* ordered CoNiGe0.5Si1.5 (Pm, #6): GFN1-xTB (tight binding) volume 13 Å³ per atom
* RuCuAl2 (P4/mmm), (110) surface, 4.3 Å film: DFT (PBE) mean distance to the nearest neighbour 2.568 Å, distance between the film's outermost nuclei 2.405 Å, shortest distance between two atoms 2.547 Å
* Zr3Hf3N6SO2 (Cm, #8): hybrid DFT (HSE06) (remark: doubtful: it includes the strain energy of another functional's geometry) energy of mixing from HfZrN2O and HfZrN2S in the Cm structure 66.76 meV/atom
* ScInGa4Al2N8 (I-4m2): MACE-MPA-0 (machine-learned potential) bulk modulus 159 GPa
* (11-20) Co2RhRu2 surface (R3m, #160), 6.5 Å film: DFT (r2SCAN) density of states within about 0.2 eV of the Fermi level 1.243 states/eV per atom, spin polarisation near the Fermi level -8.77 %, largest spin moment on one atom 2.069 μB
* Ru3YB2 (P6/mmm, #191), neutral Ru-site vacancy (V_Ru), 36-atom cell, from the pure elements: DFT (r2SCAN) (remark: doubtful: it includes the strain energy of another functional's geometry) formation energy 2.4 eV
* Ru2NbTi (P4/mmm, #123), neutral Ru antisite on the Ti site (Ru_Ti), 32-atom cell, from the pure elements: DFT (PBE) formation energy 2.6 eV
* Sn3Si (P-4m2): WC shear modulus (Hill average) 26.85 GPa, Young's modulus (Hill average) 68.07 GPa, energy of mixing from Si and Sn in the Fd-3m structure 104.1 meV/atom, Poisson's ratio (Hill average) 0.268, longitudinal speed of sound in a polycrystal 4.068 km/s, transverse speed of sound in a polycrystal 2.292 km/s
* LiO4I (I41/a, #88), two-dimensional crystal, 5 layers: PBE+D3(BJ) ionization energy 8.6 eV
* CrFe4B2Si (I4/mcm): DFT (PBEsol) density of states within about 0.4 eV of the Fermi level 0.966 states/eV per atom, spin polarisation near the Fermi level -15.05 %, largest spin moment on one atom 1.329 μB
* ordered LuAl0.5Ga0.5B4 (Amm2, #38): SevenNet-l3i5 (machine-learned potential) bulk modulus 191 GPa
* (010) orthorhombic lead chloride surface, 4.5 Å film: DFT (LDA) electron affinity 4.1 eV